Simulation summary

Q: What does hybrid DFT (HSE06) give for a titanium-for-europium substitution in EuBi₂O₄Br (P4/mmm, No. 123) (1 of 4 replaced) (remark: doubtful: the run may have ended in a false, metastable or unconverged electronic or spin state)?
A: The DOS near E_F (about ±0.4 eV) is 0.194 states/eV per atom, the spin polarization P close to the Fermi level is 65.70 %, the net μ_spin per cell is 18.65 Bohr magnetons and the maximum site-projected spin moment is 6.234 Bohr magnetons.

Task: estimate the DFT (r2SCAN) result for Pb substituting for Ge in BaPdGeSi2 (I4mm) (1 in 5).
Answer: DOS near E_F (about ±0.4 eV) 0.326 states/eV per atom

Q: What does AM05 give for a lutetium-for-yttrium substitution in Y₂Co₃ZnGe₄ (C222, No. 21) (1 of 6 replaced)?
A: The DOS near E_F (about ±0.4 eV) is 0.740 states/eV per atom, the spin polarization P close to the Fermi level is -13.63 % and the maximum site-projected spin moment is 0.664 Bohr magnetons.

Task: estimate the BLYP result for LaIrSb (P31m, No. 157).
Answer: DOS near E_F (about ±0.4 eV) 0.563 states/eV per atom

Q: What does rev-vdW-DF2 give for TiPt₄S₃Se₇ (Cm, No. 8)?
A: The DOS near E_F (about ±0.4 eV) is 0.225 states/eV per atom.

Q: What does DFT-PBEsol give for a neutral Sn vacancy (next to 4 S and 2 Te) in HfSnS2Te2 (Cm) (36-atom cell) (remark: doubtful: a reported test of magnetic order or of stability may not show what is said of it)?
A: The DOS near E_F (about ±0.4 eV) is 0.246 states/eV per atom.

Q: What does DFT (r2SCAN) give for Hf substituting for Y (site 2 of 2) in Y3Zn2Ga4 (C2/m) (1 in 9)?
A: The DOS near E_F (about ±0.4 eV) is 0.429 states/eV per atom.

Task: estimate the rev-vdW-DF2 result for Zn substituting for Ge in LaRh6Ge3As (P-6m2) (1 in 9).
Answer: DOS near E_F (about ±0.4 eV) 0.419 states/eV per atom

Task: estimate the r2SCAN+D3(BJ)-ATM result for Cl substituting for B in Y2Ru2BSi2 (C2/m) (1 in 4).
Answer: DOS near E_F (about ±0.4 eV) 0.441 states/eV per atom

Task: estimate the r2SCAN+D3(BJ) result for an iodine-for-sulfur substitution (site 4 of 4) in TaPt₃S₄Se₄ (P3m1, No. 156) (1 of 12 replaced).
Answer: DOS near E_F (about ±0.4 eV) 0.200 states/eV per atom

Q: What does DFT-PBEsol give for a neutral C vacancy in MgV4GaC2 (P-6m2) (32-atom cell)?
A: The DOS near E_F (about ±0.4 eV) is 0.762 states/eV per atom.

Q: What does DFT (r2SCAN) give for a neutral Cd vacancy in Pd5CdP (P4/mmm) (28-atom cell)?
A: The DOS near E_F (about ±0.4 eV) is 0.463 states/eV per atom.

Task: estimate the BEEF-vdW result for BaIn4Sb2 (C2/m).
Answer: DOS near E_F (about ±0.4 eV) 0.335 states/eV per atom

Q: What does DFT (r2SCAN) give for BaAg₂IrF₈ (P2/m, No. 10) (remark: doubtful)?
A: The DOS near E_F (about ±0.4 eV) is 0.302 states/eV per atom.

Q: What does r2SCAN+SOC give for BaSb₃ (C2/m, No. 12)?
A: The DOS near E_F (about ±0.4 eV) is 0.161 states/eV per atom.

Q: What does hybrid DFT (HSE06) give for Hf₄NbC₅ (C2/m, No. 12)?
A: The DOS near E_F (about ±0.4 eV) is 0.160 states/eV per atom.

Task: estimate the hybrid DFT (HSE06) result for Sc4Hf4BiAs3 (I4mm).
Answer: DOS near E_F (about ±0.4 eV) 0.551 states/eV per atom

Task: estimate the DFT (r2SCAN) result for a neutral cobalt-on-titanium antisite defect in TiCoSi (P4/nmm, No. 129) (24-site supercell).
Answer: DOS near E_F (about ±0.4 eV) 0.597 states/eV per atom, spin polarization P close to the Fermi level -0.53 %, net μ_spin per cell 2.762 Bohr magnetons and maximum site-projected spin moment 1.844 Bohr magnetons

Task: estimate the hybrid DFT (HSE06) result for a neutral zirconium-on-hafnium antisite defect (site 1 of 6) in Hf₆Zr₂C₃N₅ (Cm, No. 8) (48-site supercell).
Answer: DOS near E_F (about ±0.4 eV) 0.208 states/eV per atom

Q: What does DFT-PBEsol give for a neutral H interstitial in Hf3Cu4Si4 (C2/m) (33-atom cell)?
A: The DOS near E_F (about ±0.4 eV) is 0.380 states/eV per atom.

Q: What does DFT (r2SCAN) give for SrAl₄Ga₂ (Pmm2, No. 25)?
A: The DOS near E_F (about ±0.4 eV) is 0.276 states/eV per atom.

Q: What does HISS give for 4H(a)-TaSe₂?
A: The DOS near E_F (about ±0.4 eV) is 0.539 states/eV per atom.

Q: What does hybrid DFT (HSE06) give for Sc₂Rh₆B (Fm-3m, No. 225)?
A: The DOS near E_F (about ±0.4 eV) is 0.516 states/eV per atom.

Q: What does DFT-PBEsol give for a neutral vacancy in Na (Im-3m, No. 229) (32-site supercell) (remark: doubtful)?
A: The DOS near E_F (about ±0.4 eV) is 0.540 states/eV per atom.

Task: estimate the hybrid DFT (HSE06) result for a neutral yttrium-on-cobalt antisite defect in YTaCo₄B₄ (P4/mmm, No. 123) (40-site supercell).
Answer: DOS near E_F (about ±0.4 eV) 0.323 states/eV per atom

Task: estimate the r2SCAN+rVV10 result for a copper-for-palladium substitution in delafossite PdCoO₂ (R-3m, No. 166) (1 of 7 replaced) (remark: doubtful: the average over energy may be far from the value at the Fermi level itself, and can even change the other way).
Answer: DOS near E_F (about ±0.4 eV) 0.185 states/eV per atom

Q: What does r2SCAN-L give for a neutral vacancy on the nitrogen sublattice (next to 3 Nb and 3 Ta) in Ta₃Nb₂N₅ (P-6m2, No. 187) (40-site supercell)?
A: The DOS near E_F (about ±0.4 eV) is 0.184 states/eV per atom.

Task: estimate the r2SCAN+rVV10 result for a neutral C vacancy (site 2 of 2) in Zr5NbC6 (C2/m) (36-atom cell).
Answer: DOS near E_F (about ±0.4 eV) 0.203 states/eV per atom

Task: estimate the DFT-PBEsol result for a gold-for-zinc substitution (site 4 of 5) in Ba₂Zn₇Al (P-4m2, No. 115) (14.3% Au doping).
Answer: DOS near E_F (about ±0.4 eV) 0.603 states/eV per atom

Task: estimate the OFR2 result for a neutral Sr vacancy in SrPd2ZnGa (I-4m2) (25-atom cell).
Answer: DOS near E_F (about ±0.4 eV) 0.422 states/eV per atom

Q: What does r2SCAN+rVV10 give for a lithium-for-palladium substitution in PdAl₂ (Fm-3m, No. 225) (1 of 8 replaced)?
A: The DOS near E_F (about ±0.4 eV) is 0.372 states/eV per atom.

Q: What does HSE06+D3(BJ) give for a neutral vacancy on the selenium sublattice (site 3 of 4) in TiPt₃Se₈ (P-3m1, No. 164) (36-site supercell)?
A: The DOS near E_F (about ±0.4 eV) is 0.209 states/eV per atom.